{"compound": "ordered Si0.5Sn0.5", "space_group": "No. 186", "method": "DFT-PBE", "energy relative to the P-3m1 phase [meV per atom]": -82.94}